DFT results

Task: estimate the ωB97X-D3(BJ) result for gaseous GeMe3(CH2tBu) (name: trimethyl(neopentyl)germane).
Answer: Hirshfeld charge on the Ge atom 0.39 e, Hirshfeld charge on each methyl ligand -0.11 e and Hirshfeld charge on the neopentyl ligand -0.08 e

Task: estimate the one-shot HSE06 on r2SCAN+rVV10 orbitals and geometries result for an m-ZrO$_{2}$ (110) slab in vacuum (P21/c, 8 cation layers) (1 HCl adsorbed on each surface per 39 Å² cell) (remark: not checked against measurements; sensitive to the arrangement of H; the k-mesh can miss a band edge).
Answer: ionisation energy (mean of both faces) 8.72 eV, electron affinity (mean of both faces) 3.42 eV and computed band gap (counting any surface states) 5.30 eV

Task: estimate the r2SCAN+rVV10 result for the etch step (*O)2SiF2 + H2(g) → (*O)SiHF2 + *OH (H2 breaking the Si-O back bond; once the site has reacted with 1 HF) on SiO$_{2}$(101) surface in the α-cristobalite phase with a silanol number of 4.9 OH/nm² (single silanols) (supercell cross-section 1.63 nm²).
Answer: change in the cell's outward dipole (with the products adsorbed, from the surface before the step) 0.20 e Å

Task: estimate the optB88-vdW//rev-vdW-DF2 result for the reaction SiHF2* → SiHF* + F* on Ru/Si-terminated CsCl-type RuSi(110) (remark: not checked against measurements).
Answer: reaction energy (each species adsorbed separately) 0.79 eV

Q: What does LAK on r2SCAN geometries give for a Zn atom (bonded to 4 O; 2.42 Å from the defect) (the higher in coupling of 2 such) at an O vacancy holding two H (charge +2; as one H on metal and a hydroxyl; the missing O was bonded to 2 Ga and 1 Zn; nearest metals Ga at 1.8 Å, Zn at 1.9 Å, Ga at 2.4 Å, In at 2.8 Å and Zn at 3.6 Å) in a-InGaZnO$_{4}$ obtained at a quenching rate of 270 K ps⁻¹ (remark: such values missed their lab check; a learned potential made the glass; includes a lasting rearrangement of the glass)?
A: The quadrupole coupling C_Q of ⁶⁷Zn is 28.8 MHz.

Q: What does B2GP-PLYP-D3(BJ)//ωB97X-D3(BJ) give for the gas-phase dissociative ionization e⁻ + ZnMe(hfac) → Zn(hfac) + CH3⁺ + 2 e⁻ (hfac: hexafluoroacetylacetonato) (remark: not checked against measurements)?
A: The thermochemical threshold energy at 0 K is 12.86 eV.

Task: estimate the PBEsol + defect scattering theory result for P on Rh's site in Rh (Fm-3m).
Answer: residual resistivity in the dilute limit 3.80 μΩ cm per at.%

Task: estimate the HSE06 on r2SCAN geometries result for an In atom (bonded to 7 O; to 6 O without the defect; 3.93 Å from the defect) at an O vacancy holding two H (charge 0; as two H on metals; the missing O was bonded to 4 In; nearest metals In at 2.1 Å, In at 2.2 Å, In at 2.7 Å, In at 3.0 Å and In at 3.5 Å) in a-InZnO (In:Zn = 2:1) (remark: such values missed their lab check, which had only other elements; a learned potential made the glass; the structure isn't a minimum in HSE06).
Answer: quadrupole coupling C_Q of ¹¹⁵In -179 MHz